Q: What does PBE0-D3(BJ) on r²SCAN+rVV10 geometries give for the reaction Si-O + CH3OH → Si-OCH3 + H-O of one molecule with one Si-O bond in organosilicate glass (SiCOH) with 25% of its bridges as Si-CH₂-Si (Si₃₂C₁₆O₄₈H₃₂ model) (one site picked for a low-lying TS, d(Si–O) = 1.64 Å, ∠Si–O–Si = 131°, attacked Si bound to 3 O + 1 C, leaving O to 2 Si) (remark: barely checked against measurements; the glass is a bond-switching model; probably about 0.2 eV too low, to judge by coupled cluster on molecules; the highest of 2 saddles)?
A: The energy of the activated complex relative to the free gas and the bare glass is 0.88 eV and the ΔE‡ relative to the molecule's lowest minimum beside the bond is 1.48 eV.